Computed values

Formula; Space group; System; Method; Remark; Result
single interstitial K atom in a-Si3N4; -; charge +1, mean over cells' lowest sites; DFT (r2SCAN); "a learned potential made the glass; the guest binds to a flaw of the glass in some cells"; "net Bader charge of K 0.80 e; net spin magnetization 0 Bohr magnetons"
monoclinic ZrO2; P21/c; Cl on O's site next to interstitial F, charge +2, on the O site with 3 Zr at 2.05 to 2.16 Å, atom: Cl with 2 O at 1.78 to 2.05 Å and 5 Zr at 2.47 to 3.23 Å, part of the defect; DFT (r2SCAN); -; ground-state q_Bader(Cl) 0.08 e
unterminated amorphous InGaZnO4; -; reaction NH3 → NH2* + H* (dissociative adsorption), 1.16 nm² cell; r2SCAN+rVV10; one patch of a glass that a learned potential made; "length of the new hydrogen–oxygen bond in the reaction product 0.96 Å; length of the new nitrogen–zinc bond in the reaction product 2.09 Å"
neutral Ga atom interacting with a neutral Ge atom in vacuum; -; lowest electronic state found, relative to the separate atoms; scalar-relativistic ωB97M-V; not checked against measurements; "E_int at R = 0.25 Å 10109.6 eV; E_int at R = 0.3 Å 6672.0 eV; E_int at R = 0.35 Å 4405.5 eV; E_int at R = 0.4 Å 3007.7 eV; E_int at R = 0.45 Å 2141.6 eV; E_int at R = 0.5 Å 1566.9 eV"
Mo(110) with 8.0 O per nm² on its terrace; -; etch step *MoO2 + *O → MoO3(g) (the Mo is an adatom, and takes O from the terrace), 1.12 nm² cell; r2SCAN+rVV10; the saddle may be that of another motion; Bader charge of the reacting O atom at the transition state -1.10 e
low quartz (SiO2); -; C-Cu pair (C_Si–Cu_i), charge +2, spin 1/2, about C1 symmetry, nucleus: Cu with 3 O at 1.80 to 2.14 Å and 1 Si at 2.61 Å, part of the defect and with the most spin; hybrid DFT (HSE06); "transition-metal guests' couplings missed their lab check; much of the isotropic part may be the PAW potential's error; the orbital term is left out, and may be large"; ⁶³Cu isotropic hyperfine constant 520 MHz
Ge(100)-(2×1):H with one H per dimer atom; -; etch step (*Ge)2(*GeH)GeF + HF(g) → (*Ge)(*GeH)GeF2 + *GeH (HF breaking the Ge-Ge back bond), 1.28 nm² cell; r2SCAN+rVV10; its k-points omit Γ, so the gap may be too wide; "vacuum-aligned HOMO level of the starting slab -5.22 eV; E_LUMO − E_vac of the slab before reaction -3.83 eV"
the gas-phase reaction Hf(NMe2)4(py) → Hf(NMe2)4 + pyridine; -; py: pyridine; a collision-limit estimate on ωB97M-V//PBE0-D3(BJ); not checked against measurements; upper-bound log10 k(p→∞) at 200 °C, with k in s⁻¹ 12.9
electron-induced dipolar dissociation of gaseous BH2(NH2) into H⁻ and BH(NH2)⁺; -; -; ωB97M-V//ωB97X-D3(BJ); not checked against measurements; thermochemical threshold E_th(0 K) 10.57 eV
the gas-phase dissociative ionization e⁻ + MePO3H2 → PO(OH)2 + CH3⁺ + 2 e⁻; -; parent molecule: methylphosphonic acid; r2SCAN-D4//ωB97X-D3(BJ); not checked against measurements; thermochemical threshold E_th(0 K) 13.76 eV
hydrogenated a-SiCN containing 39 atom % H (Si36N22C28H54 supercell); -; one CH4 molecule, at one cell's bottleneck, in a ring of 13 Si, 10 C and 3 N atoms, centred 1.67 Å from the nearest atom of the undisturbed glass, closest contact H to H 1.75 Å, at the transition state; r2SCAN+rVV10; the glass is a bond-switching model; "13th highest harmonic vibrational wavenumber of the guest in the rigid glass 230 1/cm; 14th highest harmonic vibrational wavenumber of the guest in the rigid glass 210 1/cm"
monoclinic HfO2; -; Rh incorporated on the Hf sublattice (RhHf), net spin 0 μB at charge -3 and 1 μB at charge -4, in a metastable form at charge -3; DD-r2SCAN; "a lower electronic state was found; one charge is never the lowest (negative U); such barriers missed their lab check, and real ones can be far lower"; "classical electron capture barrier at charge -3 from the configuration coordinate diagram 0.00 eV; Marcus electron-capture barrier, q = -3 0.00 eV"
amorphous In2O3; -; In atom (bonded to 6 O at 2.13 to 2.29 Å) (the higher in coupling of 2 such), defect-free, quenched sample 4; HSE06 on r2SCAN geometries; "such values missed their lab check, which had only other elements; a learned potential made the glass"; ¹¹⁵In nuclear quadrupole coupling constant (C_Q) 196 MHz
amorphous Al2O3 surface with an OH density of 7.2 nm⁻²; -; "reaction O-H* + HfCl4 → O-HfCl3* + HCl at a full inhibitor layer of bis(dimethylamino)dimethylsilane (bound by SiMe2(NMe2)2 + H* → SiC4H12N* + C2H7N; 1.8 per nm²), less one molecule per cell,, 1.11 nm² cell"; ωB97M-V//r2SCAN+rVV10; "not checked against measurements; one patch of a glass that a learned potential made; the slab has a lower form"; "transition-state energy referenced to the reactants at infinite separation -1.93 eV; E_a from the adsorbed state 0.98 eV; ΔE_TS = E_TS(with inhibitor) − E_TS(without inhibitor), best site on each surface -0.01 eV; reaction energy from the separated reactants to the adsorbed products -1.99 eV; energy of the separated products relative to the separated reactants -1.74 eV"
the gas-phase dissociation HfF2Cl2⁺ → HfFCl2⁺ + F; -; -; ωB97M-V//ωB97X-D3(BJ); not checked against measurements; 0 K dissociation energy 3.17 eV
gas-phase reaction SnCl3(OH) → SnCl2(OH) + Cl; -; -; a collision-limit estimate on ωB97M-V//PBE0-D3(BJ); not checked against measurements; "upper-bound log10 k(p→∞) at 200 °C, with k in s⁻¹ -22.0; upper-bound log10 k(p→∞) at 300 °C, with k in s⁻¹ -15.2; upper-bound log10 k(p→∞) at 400 °C, with k in s⁻¹ -10.4"
Si(100)-(2×1), with one H on each dimer atom; -; reaction Si-H* + Ti(NMe2)4 → Si-Ti(NMe2)3* + HNMe2 (ligand exchange on a hydrogen-ended surface), 1.18 nm² cell; RPBE//r2SCAN+rVV10; not checked against measurements; "adsorption energy before reaction (negative if bound) 0.50 eV; overall reaction energy, from separated reactants to separated products 0.73 eV; E(adsorbed products) − E(separated reactants), before desorption 1.50 eV; desorption energy of the gaseous product -0.77 eV"
NbSi2; P6222; suspended 0.84 nm diameter [2-1-10]-oriented nanowire, 18 atoms per repeat, as Nb6Si12; PBEsol on rescaled r2SCAN geometries; "this method missed its lab check on elements' work functions; partly reconstructed from the ideal cut"; electron work function 4.58 eV
clean (110) surface of molybdenum in comparison with amorphous HfO2 bearing 6.7 OH per square nanometer; -; "initial uptake of MoO2Cl2 after the inhibitor 3-hexyne (100 Pa; a full layer wherever it stays), precursor at 10 Pa"; transition-state theory on r2SCAN+rVV10 (no better than guessing on published processes); "this method missed its lab check on sticking probabilities; first steps on ideal surfaces, not a film's selectivity; one patch of a glass that a learned potential made; this approach missed its lab check on selectivity; uptake on Mo(110) is rough"; "log10 of the uptake rate ratio of Mo(110) to HfO2 at 250 °C -3.2; log10 of the uptake rate ratio of Mo(110) to HfO2 at 400 °C -3.5; log10 of the uptake rate ratio of Mo(110) to HfO2 at 550 °C -3.7"
gas-phase reaction Al(OtBu)3 + H2O → Al(OH)(OtBu)2 + tBuOH; -; -; transition-state theory on PBE0-D3(BJ); "not checked against measurements; the saddle lies below the separated products; the reactants first form a complex; the barrier from the reactants' complex may be much higher; at the collision or kT/h limit"; base-10 logarithm of the per-molecule reaction rate in s⁻¹ at 400 °C and p(co-reactant) = 100 Pa 6.9
gaseous MoO2Cl(NEtMe)⁻; -; doublet, anion of: chloro(ethylmethylamido)dioxomolybdenum; ωB97X-D3(BJ); -; "Hirshfeld charge on Mo 0.69 e; Hirshfeld partial charge on each oxygen atom -0.49 e; Hirshfeld charge on Cl -0.36 e; Hirshfeld charge on the NEtMe ligand -0.35 e; Hirshfeld spin on Mo 0.78; integrated spin density on each O atom (Hirshfeld partitioning) 0.02"
α-quartz GeO2; -; N incorporated on the O sublattice (NO), charge 0, spin 1/2, about C1 symmetry, nucleus: O with 2 Ge at 1.74 Å, 2.96 Å from the atom with the most spin; hybrid DFT (HSE06); -; "oxygen-17 hyperfine interaction tensor eigenvalue closest to zero -2.48 MHz; ¹⁷O A-tensor eigenvalue of intermediate magnitude -2.53 MHz; ¹⁷O A-tensor eigenvalue of largest magnitude -6.29 MHz; core-polarisation term of the isotropic ¹⁷O HFCC 0.75 MHz"
neutral Mo atom interacting with a neutral Pd atom in vacuum; -; lowest electronic state found, relative to the separate atoms; scalar-relativistic ωB97M-V; not checked against measurements; "E_int at R = 1.3 Å 45.64 eV; E_int at R = 1.4 Å 28.11 eV; E_int at R = 1.5 Å 17.32 eV; E_int at R = 1.6 Å 10.74 eV; E_int at R = 1.8 Å 3.541 eV; E_int at R = 2 Å 0.514 eV"
amorphous ternary oxide containing gallium and zinc in a mole ratio of 1 to 1; -; "Zn atom (bonded to 4 O; 3.46 Å from the defect) at an O vacancy holding one H (charge -1; as H on metal; the missing O was bonded to 2 Ga and 1 Zn; nearest metals Ga at 1.9 Å, Zn at 1.9 Å, Ga at 2.4 Å, Zn at 3.2 Å and Ga at 3.3 Å)"; DFT (r2SCAN); "such values missed their lab check; a learned potential made the glass; metals trap two of the electrons, and in HSE06 such forms are almost never as stable as charge +1"; "⁶⁷Zn quadrupolar coupling constant C_Q -13.9 MHz; asymmetry parameter of the nuclear quadrupole interaction 0.70"
vacant O site near the boundary between non-crystalline Al2O3 and non-crystalline In3GaZn2O8; -; 0.6 Å into the amorphous In3GaZn2O8 from interface 2, at a site bonded to 1 Al + 1 Ga + 1 In; HISS; "one site in one model; one charge is only metastable; the glass itself may hold the carrier; not converged with the cell's size; a lower structure may be missing; the same calculation in HSE06 missed its lab check"; "ε(+2/+1) − E_VBM, a-In3GaZn2O8 3.55 eV; ε(+2/0) − E_VBM, a-In3GaZn2O8 3.26 eV"
amorphous In-Ga-Zn oxide (In:Ga:Zn = 2:1:1); -; "O atom (bonded to 3 In; 2.70 Å from the defect) at interstitial H (charge -1; as a hydroxyl; nearest metals Ga at 2.4 Å, Ga at 2.7 Å, In at 2.7 Å, Ga at 2.8 Å and Ga at 3.1 Å)"; DFT (r2SCAN); "such values missed their lab check; a learned potential made the glass; the structure isn't a minimum in HSE06; it may ionize in a larger cell; metals trap two of the electrons, and in HSE06 such forms are almost never as stable as charge +1"; "¹⁷O quadrupole coupling constant (C_Q) 3.63 MHz; asymmetry parameter of the nuclear quadrupole interaction 0.60"
wz-AlN with a cation-site Sb concentration of 16.7%; -; stress-free, one quasi-random Al40Sb8N48 cell; DFT (LDA); the gap is narrow, which makes responses unsure; "static dielectric constant perpendicular to c at fixed strain 16.24; low-frequency dielectric constant for E ∥ c, clamped cell 20.45"
amorphous Ta2O5 surface with an OH density of 4.7 nm⁻²; -; "reaction O-H* + Hf(NMe2)4 → O-Hf(NMe2)3* + HNMe2 (Hf(NMe2)4 = tetrakis(dimethylamido)hafnium) at a full inhibitor layer of (dimethylamino)trimethylsilane (bound by SiMe3(NMe2) + H* → SiC3H9* + C2H7N; 3.9 per nm²), 1.27 nm² cell, gas at 10 Pa"; transition-state theory on rev-vdW-DF2//r2SCAN+rVV10; "not checked against measurements; from a constrained structure, not a true saddle; one patch of a glass that a learned potential made; the final products' energy is unknown; the slab has a lower form; with estimated vibrations"; "log10 of the net rate per site in s⁻¹ at 150 °C, for this reaction in the absence of competing ones -69.1; log10 of the net rate per site in s⁻¹ at 250 °C, for this reaction in the absence of competing ones -57.2; log10 of the net rate per site in s⁻¹ at 350 °C, for this reaction in the absence of competing ones -49.1"
antipolar orthorhombic HfO2 (space group Pbca) in which scandium substitutes for 3.12% of the cations and fluorine for 1.56% of the anions; -; stress-free, one quasi-random Hf31ScO63F cell; DFT-PBEsol; not checked against measurements; E − E_Pca2_1 -15.6 meV per formula unit
migration of atomic chlorine out toward the Al-terminated (001) face of θ-phase CuAl2; -; 1.4 Cl atoms/nm², from its most stable site 2.15 to 4.3 Å deep to that up to 2.15 Å deep; BEEF-vdW on rescaled rev-vdW-DF2 geometries; "not checked against measurements; metastable, as a structure with a displaced host atom lies lower"; overall barrier height excluding zero-point energy 0.59 eV
the reaction Si3H8* + I* → SiH3SiH2SiH2* + HI* on Si-terminated tetragonal MoSi2(112); -; -; harmonic transition-state theory on optB88-vdW//rev-vdW-DF2; the same calculation in rev-vdW-DF2 missed its lab check on barriers; "log10 of the forward rate constant in s⁻¹ at 200 °C, per site at unit coverages 0.2; log10 of the forward rate constant in s⁻¹ at 300 °C, per site at unit coverages 2.3; log10 of the forward rate constant in s⁻¹ at 400 °C, per site at unit coverages 3.8; log10 of the reverse reaction rate per site in s⁻¹ at unit coverages and 300 °C 8.0"
gas-phase reaction YBr → Y + Br; -; -; a collision-limit estimate on ωB97M-V//PBE0-D3(BJ); not checked against measurements; "upper-bound log10 k(p→∞) at 200 °C, with k in s⁻¹ -32.6; upper-bound log10 k(p→∞) at 300 °C, with k in s⁻¹ -24.3; upper-bound log10 k(p→∞) at 400 °C, with k in s⁻¹ -18.5"